Computed values

| Formula | Space group | System | Theory | Result |
|---|---|---|---|---|
| MgY2Sb2 | P4/mbm, no. 127 | - | PBEsol | volume 25.9 Å^3/atom |
| LiNbO3 (LN) | C2/m, no. 12 | Co dopant on a Li site, 1/6 substitution | HSE06 | theoretical HOMO-LUMO gap 1.308 eV; cell spin magnetic moment 2 μ_B; largest atomic spin magnetic moment 2.216 μ_B |